DFT results

When the etch step (*O)SiF3 + HF(g) + H2O(g) → *OH + H2O(g) + SiF4(g) (HF breaking the last Si-O back bond, with H2O as the proton's relay; once the site has reacted with 1 HF) on amorphous SiO2 with an OH coverage of 4.1 nm⁻² (at a site where one Si atom starts bonded to F at 1.56, F at 1.57, F at 1.57, O at 1.59 Å, 1.45 nm² cell) is calculated with HSE06-D3(BJ)//r²SCAN+rVV10 (remark: r2SCAN+rVV10 missed its lab check on barriers; a barrierless path may exist; one patch of a glass that a learned potential made; one site of one small amorphous model; the surface is metastable, as it has a lower form), the activation barrier relative to the adsorbed state is 0.52 eV, the ΔETS (relative to the separated reactants) is -0.79 eV, the activation energy of the reverse reaction, measured from an intermediate is 0.22 eV and the overall activation energy with desorption included, taken as the largest climb from any state to a later one is 1.23 eV. When the reaction Cl* + H* → HCl(g) (recombinative desorption) at the two atoms of one dimer (Si-Cl and Si-H) on otherwise H-covered Si(001)-2×1 (2.36 nm² cell) is calculated with HSE06-D3(BJ)//r²SCAN+rVV10 with a CCSD(T) cluster correction (remark: r2SCAN+rVV10 missed its lab check on barriers; no saddle was found), the ΔE‡ is 2.99 eV.